Calculated properties

Task: estimate the DFT (r2SCAN) result for La8Pb5Ge (I-4).
Answer: energy released on reaction with solid magnesium 0.07 eV per Mg atom and relative mass increase Δm/m_0 for the first Mg uptake step 14.5 %